Simulation summary

## nitrogen incorporated in place of oxygen in an amorphous InGaZnO<sub>4</sub> network quenched at 270 kelvin per picosecond, O site originally coordinated by two Zn (2.00, 2.00 Å), one In (2.09 Å) and one Ga (2.26 Å)
HISS results
remark: a learned potential made the glass; not checked against measurements, and a related check on crystals missed; one site in one model; includes a lasting rearrangement of the glass
transition level ε(+1/−1) measured down from the CBM: 0.80 eV
transition level ε(+1/−1) measured from the VBM: 2.36 eV